Task: estimate the r2SCAN, for the best-conducting or the mean polarisation result for Zr2Zn (I4/mmm) (remark: above a zero of ε1 at 0.68 eV that is too damped to count).
Answer: lowest plasmon energy ħω_p (highest-conductivity or averaged polarization) 15.83 eV

Q: What does r²SCAN give for Sc6Se5 (C2/m)?
A: The net magnetization is 0.00 μB per atom.

Task: estimate the Ziman's formula (on r2SCAN's electron-phonon coupling, with PBEsol's spin-orbit correction) result for V6Mo5Ir (Immm).
Answer: temperature coefficient of the phonon-limited resistivity at 300 K (r2SCAN, with any spin-orbit correction) 0.396 % per K

Task: estimate the r2SCAN with the gap of HSE06, with independent particles result for Zr3SiO8 (I-42m).
Answer: largest principal value of the long-wavelength refractive index n∞ 2.07 and single-oscillator energy E0 10.3 eV